Compound; Case; Theory; Remark; Result
(-111)-oriented monoclinic HfO2 after surface hydroxylation (2.3 × 10¹⁴ terminal and 2.3 × 10¹⁴ bridging OH groups/cm²); "C atom (bonded to H and 2 C; one of 5 alike) of intact adsorbed aniline, adsorbed at an areal density of 0.76/nm²"; HSE06 ΔSCF on r²SCAN+rVV10 geometries; its lab check passed, but had no case like this; binding energy Eb of the carbon 1s level with respect to the vacuum level of the surface without adsorbates (calibrated to one measured line) 289.94 eV
Mo(110) with half a monolayer of O adsorbed at three-fold hollows in a (2×1) pattern; C atom (bonded to H and 2 C) of intact adsorbed acetylacetone (enol), adsorbed at an areal density of 0.89/nm²; RPBE ΔSCF on r²SCAN+rVV10 geometries; "its lab check passed, but had no case like this; at best metastable, as a reacted form is lower"; EB(C 1s) (EF = 0, calibrated to one experimental line) 284.26 eV
Ru(0001)-p(2×2)-O (θ = 1/4, hcp sites); "C atom (bonded to H, 2 C and Hf; one of 10 alike) of intact adsorbed HfCp2Cl2, adsorbed at an areal density of 0.99/nm²"; r²SCAN ΔSCF on r²SCAN+rVV10 geometries; its lab check passed, but had no case like this; EB(C 1s) (EF = 0, calibrated to one experimental line) 284.40 eV
O/TiN(111) (1 ML in bulk-continuation N sites, 1/3 of the O present as OH); "C atom (in C6H16N, which has no bond to the surface; bonded to 2 H, N and C; one of 3 alike) of reacted NEt3 (turned into C6H16N (with H from the slab, with no bond to the surface)), adsorbed at an areal density of 1.08/nm²"; r²SCAN ΔSCF on r²SCAN+rVV10 geometries; "its lab check passed, but had no case like this; an idealized termination; other products may be lower; the hole is probably overscreened in this small cell; a charge-transfer final state, so the main line may lie higher"; EB(C 1s) (EF = 0, calibrated to one experimental line) 287.89 eV
distorted, bare (100) slab of cubic TaN; C atom (bonded to N and 2 C) of intact adsorbed aniline, adsorbed at an areal density of 0.65/nm²; RPBE ΔSCF on r²SCAN+rVV10 geometries; "its lab check passed, but had no case like this; the thin slab distorts; the surface is metastable, as it has a lower form; the slab is probably too thin, so it may be 0.4 eV off"; EB(C 1s) (EF = 0, calibrated to one experimental line) 285.56 eV
gaseous tetrakis(dimethylamido)titanium (Ti(NMe2)4); "C atom (bonded to 3 H and N; one of 8 alike), molecule in vacuo"; RPBE ΔSCF on r²SCAN+rVV10 geometries; -; "C 1s XPS binding energy on the vacuum scale with single-line experimental calibration 290.70 eV; shift in C 1s core ionisation energy relative to carbon attached to 4 H in CH4 gas -0.14 eV"
bare Ir(111); "C atom (in CO; bonded to O, and to Ir of the surface; one of 2 alike) of reacted CoCp(CO)2 (split into C5H5Co (on Ir) and 2 × CO (on Ir)), coverage 0.98 per nm²"; r²SCAN ΔSCF on r²SCAN+rVV10 geometries; "its lab check passed, but had no case like this; other products may be lower"; EB(C 1s) (EF = 0, calibrated to one experimental line) 286.19 eV
bare CoSi2(111), ending in a Si-Co-Si trilayer; "C atom (bonded to 3 H and C; one of 2 alike) of intact adsorbed AlMe2(OiPr), coverage 0.91 per nm²"; r²SCAN ΔSCF on r²SCAN+rVV10 geometries; "its lab check passed, but had no case like this; at best metastable, as a reacted form is lower"; EB(C 1s) (EF = 0, calibrated to one experimental line) 284.61 eV
α-cristobalite SiO2(101) with 4.9 single silanols per nm²; "C atom (in C3H9Si; bonded to 3 H and Si; one of 3 alike) of the adsorbed product of the step O-H* + SiMe3Cl → O-SiMe3* + HCl, coverage 0.61 per nm²"; HSE06 ΔSCF on r²SCAN+rVV10 geometries; "its lab check passed, but had no case like this; the product may have lower forms"; binding energy Eb of the carbon 1s level with respect to the vacuum level of the surface without adsorbates (calibrated to one measured line) 289.61 eV
clean RuAl(110) slab; "C atom (in CO; bonded to O, and to Ru of the surface) of reacted W(CO)6 (split into C4O4W (on Al and Ru) and 2 × CO (on Ru)), adsorbed at an areal density of 1.00/nm²"; r²SCAN ΔSCF on r²SCAN+rVV10 geometries; "its lab check passed, but had no case like this; other products may be lower"; EB(C 1s) (EF = 0, calibrated to one experimental line) 285.60 eV
am-Al2O3 with a surface OH concentration of 7.2 per nm²; C atom (bonded to 2 H, O and C) of intact adsorbed BuOH, adsorbed at an areal density of 0.90/nm²; r²SCAN ΔSCF on r²SCAN+rVV10 geometries; "one small patch, and a learned potential made the glass; the surface is metastable, as it has a lower form"; binding energy Eb of the carbon 1s level with respect to the vacuum level of the surface without adsorbates (calibrated to one measured line) 292.40 eV
gaseous diisopropylamine (HNiPr2); "C atom (bonded to 3 H and C; one of 4 alike), molecule in vacuo"; PBEsol ΔSCF on r²SCAN+rVV10 geometries; -; "C 1s XPS binding energy on the vacuum scale with single-line experimental calibration 290.36 eV; shift in C 1s core ionisation energy relative to carbon attached to 4 H in CH4 gas -0.48 eV"
clean Cu(111); "C atom (in C2H6ClSi; bonded to 3 H and Si; one of 2 alike) of reacted SiMe2Cl2 (split into C2H6ClSi (on Cu) and Cl (on Cu)), adsorbed at an areal density of 1.14/nm²"; RPBE ΔSCF on r²SCAN+rVV10 geometries; "its lab check passed, but had no case like this; other products may be lower"; EB(C 1s) (EF = 0, calibrated to one experimental line) 283.73 eV
bare (010) surface of NiSi (space group Pnma, b < a and b < c); C atom (bonded to H and 2 C, and to Ni of the surface) of intact adsorbed thiophene, adsorbed at an areal density of 0.89/nm²; RPBE ΔSCF on r²SCAN+rVV10 geometries; "its lab check passed, but had no case like this; the thin slab distorts; the surface is metastable, as it has a lower form"; EB(C 1s) (EF = 0, calibrated to one experimental line) 284.60 eV
Si(100)(2×1) with 0.5 ML OH and 0.5 ML H paired on each dimer, with OH confined to one side of the row; "C atom (in CO2; bonded to 2 O, and to Si of the surface) of reacted CO2 (inserted into a surface Si-Si bond), adsorbed at an areal density of 0.85/nm²"; PBEsol ΔSCF on r²SCAN+rVV10 geometries; "other products may be lower; less sure, as electrons probably drifted into a level that the hole pulls down"; binding energy Eb of the carbon 1s level with respect to the vacuum level of the surface without adsorbates (calibrated to one measured line) 291.85 eV
am-InGaZnO4 with a surface OH concentration of 6.9 per nm²; C atom (bonded to O and 2 C) of intact adsorbed hexafluoroacetylacetone (enol), adsorbed at an areal density of 0.86/nm²; r²SCAN ΔSCF on r²SCAN+rVV10 geometries; "its lab check passed, but had no case like this; one small patch, and a learned potential made the glass; the surface is metastable, as it has a lower form; at best metastable, as a reacted form is lower; a bond of the surface opens"; binding energy Eb of the carbon 1s level with respect to the vacuum level of the surface without adsorbates (calibrated to one measured line) 291.60 eV
Si0.5Ge0.5(100)-(2×1):H with one H per dimer atom; "C atom (in C5H13AlO; bonded to 3 H and C; one of 2 alike) of reacted AlMe2(OiPr) (inserted into a surface Ge-Si bond), adsorbed at an areal density of 0.82/nm²"; PBEsol ΔSCF on r²SCAN+rVV10 geometries; "its lab check passed, but had no case like this; one random arrangement of the alloy; other products may be lower"; binding energy Eb of the carbon 1s level with respect to the vacuum level of the surface without adsorbates (calibrated to one measured line) 289.86 eV
clean Pt(111); "C atom (in C9H9O3Ru; bonded to O and Ru, and to Pt of the surface; one of 2 alike) of the adsorbed product of the step Ru(dmbd)(CO)3 → C9H9O3Ru* + H* (Ru(dmbd)(CO)3 dissociates at a C-H bond of one of the diene's methyls; dmbd = 2,3-dimethylbutadiene), adsorbed at an areal density of 0.94/nm²"; RPBE ΔSCF on r²SCAN+rVV10 geometries; "its lab check passed, but had no case like this; the program warned about the relaxation's electronic state; the product may have lower forms"; EB(C 1s) (EF = 0, calibrated to one experimental line) 285.68 eV
gaseous butylamine (BuNH2); C atom (bonded to 2 H, N and C), isolated molecule; PBEsol ΔSCF on r²SCAN+rVV10 geometries; -; "C 1s XPS binding energy on the vacuum scale with single-line experimental calibration 291.30 eV; shift in C 1s core ionisation energy relative to carbon attached to 4 H in CH4 gas 0.46 eV"
bare β-Si3N4(0001); C atom (bonded to H and 2 C) of intact adsorbed aniline, coverage 0.67 per nm²; PBEsol ΔSCF on r²SCAN+rVV10 geometries; "its lab check passed, but had no case like this; the surface is metastable, as it has a lower form"; binding energy Eb of the carbon 1s level with respect to the vacuum level of the surface without adsorbates (calibrated to one measured line) 290.62 eV
bare NiAl(110); "C atom (bonded to H, N and C; one of 2 alike) of intact adsorbed pyridine, coverage 1.08 per nm²"; r²SCAN ΔSCF on r²SCAN+rVV10 geometries; its lab check passed, but had no case like this; EB(C 1s) (EF = 0, calibrated to one experimental line) 285.33 eV
hydroxylated monoclinic ZrO2(-111), with 4.5 bridging OH per nm²; "C atom (in C4H12NSi; bonded to 3 H and C; one of 2 alike) of the adsorbed product of the step O-H* + SiH2(NEt2)2 → O-SiH2(NEt2)* + HNEt2, coverage 0.75 per nm²"; HSE06 ΔSCF on r²SCAN+rVV10 geometries; "its lab check passed, but had no case like this; the product may have lower forms"; binding energy Eb of the carbon 1s level with respect to the vacuum level of the surface without adsorbates (calibrated to one measured line) 289.64 eV
gaseous phenol; "C atom (bonded to H and 2 C; the 3rd highest in binding energy of 3 such), molecule in vacuo"; PBEsol ΔSCF on r²SCAN+rVV10 geometries; -; "C 1s XPS binding energy on the vacuum scale with single-line experimental calibration 290.12 eV; shift in C 1s core ionisation energy relative to carbon attached to 4 H in CH4 gas -0.72 eV"
gaseous diethyltellurium (TeEt2); "C atom (bonded to 2 H, C and Te; one of 2 alike), isolated molecule"; HSE06 ΔSCF on r²SCAN+rVV10 geometries; its lab check passed, but lacked some of these elements; "C 1s XPS binding energy on the vacuum scale with single-line experimental calibration 290.53 eV; shift in C 1s core ionisation energy relative to carbon attached to 4 H in CH4 gas -0.31 eV"